DFT results

compound & symmetry & case & method & result \\
\hline
Ag1 Au1 Li1 O4 Ta1 & No. 13 & - & hybrid DFT (HSE06) & calculated smallest direct gap 2.49 eV; calculated band gap in the presence of spin-orbit coupling 2.37 eV; density 8.86 g/cm3; decomposition energy ΔEd (compound minus competing phases) 24 meV per atom \\
C3 Ta1 Ti5(0 1 0) surface & No. 12 & - & the study of adsorption in BEEF-vdW (on RPBE's structures) & BEEF-vdW ensemble spread of the H* binding energy 0.10 eV \\
C1 Li1 N3 Ti3 & No. 221 & - & DFT (r2SCAN) & magnetization M 0.00 μ_B/atom \\
Cu2 Ga1 S3 & No. 9 & - & DFT (r2SCAN) & density 4.46 g/cm3; decomposition energy ΔEd (compound minus competing phases) -4 meV per atom; atomization energy per atom 3.83 eV per atom; total density of states (TDOS) at EF 0.50 per eV per atom \\
Bi7 K3 O9 Se3 & No. 173 & - & DFT (r2SCAN) & density 5.47 g/cm3; decomposition energy ΔEd (compound minus competing phases) 36 meV per atom; atomization energy per atom 3.56 eV per atom \\
O4 Rh1 Ta1 & No. 109 & - & hybrid DFT (HSE06) & calculated smallest direct gap 2.75 eV; density 8.65 g/cm3; decomposition energy ΔEd (compound minus competing phases) 10 meV per atom \\
LiRh4In3Ga2 & Cmmm & - & DFT (r2SCAN) & mean atomic volume 15.4 Å³ per atom \\
Li1 Pt1 Sb2 & No. 164 & - & DFT (r2SCAN) & bulk modulus B 51 GPa \\
Li8Zn2As2Se3 & R-3m & neutral Se vacancy & r2SCAN+rVV10 & vacancy-induced change in total magnetic moment 0.00 μ_B \\
As7 Cd12 Te2 & No. 12 & - & DFT (r2SCAN) & density 6.05 g/cm3; atomization energy per atom 2.00 eV per atom; total density of states (TDOS) at EF 0.207 per eV per atom \\
Bi1 Te15 Zr8 & No. 12 & - & DFT (r2SCAN) & magnetization M 0.00 μ_B/atom \\
Chevrel-phase lanthanum molybdenum sulfide & - & - & DFT (r2SCAN) & mean atomic volume 18.8 Å³ per atom \\